Computed values

GGA-PBEsol run on rhombohedral S₈Sn₃Ti (R-3m, #166) finished: m_h* (harmonic average over directions) = 0.810 mₑ, G_VRH = 25.44 GPa, isotropic Young's modulus in the Voigt–Reuss–Hill (VRH) scheme = 63.25 GPa, C11 = 75.33 GPa, C12 = 22.76 GPa
r²SCAN run on HfPt2S6 (C2/m) finished: calculated smallest direct gap = 1.434 eV
HSE run on cubic F₆LaSc (Fm-3m, #225) finished: cell volume per atom = 20.7 Å³/atom
r²SCAN run on monoclinic Cd₃STe₃Zn (Cm, #8) (remark: doubtful) finished: ε_∞ (isotropic average) = 7.227, directionally averaged long-wavelength refractive index = 2.688
optB88-vdW run on tetragonal Ni₂Sc₃Zn (P4/mmm, #123) finished: cell volume per atom = 16.6 Å³/atom
r²SCAN run on monoclinic Cl₅InK₂ (C2, #5) finished: ΔE_f = -1.83 eV per atom
GGA-PBEsol run on monoclinic Ge₂HfSi₂Ti (C2, #5) finished: electron-phonon resistivity at 300 K = 13.1 μΩ cm
AM05 run on orthorhombic CuPS (Pnma, #62) finished: ΔE_f = -0.22 eV per atom
GGA-PBEsol run on GeSi7 (P-4m2), +1.5% biaxial strain in the (001) plane finished: cell volume per atom = 20.7 Å³/atom
HSE run on Y4InAl2N7 (R3m) finished: calculated electronic band gap = 1.87 eV
HSE run on rhombohedral AgGaZn₂ (R3m, #160) (remark: without LO-TO splitting) finished: highest Γ-point phonon frequency = 203 cm^-1
GGA-PBEsol run on Cu2SiO4 (I-42d) (remark: doubtful) finished: frequency of the lowest Γ-point optical mode (negative values denote imaginary frequencies) = 92.70 cm^-1
HSE run on hexagonal Mo₂NSn (P6₃/mmc, #194) finished: cell volume per atom = 14.6 Å³/atom
PBEsol+SOC run on tetragonal CoMnN₂Zn₆ (I4/mmm, #139) (remark: doubtful) finished: D(E) averaged from about 0.4 eV below to about 0.4 eV above E_F = 0.443 states/eV per atom, largest local magnetic moment (spin contribution) = 2.071 μ_B, maximum absolute site-resolved orbital moment m_orb = 0.046 μ_B
HSE run on triclinic AlGaHgSSeTe₂ (P1, #1) finished: calculated electronic band gap = 1.62 eV
GGA-PBEsol run on tetragonal B₂GaN₂P (I-4m2, #119), (110)-plane biaxial strain: -1.5% finished: strain energy E_s = 5.985 meV/atom, half-trace of the in-plane stress tensor (compression negative) = -6.751 GPa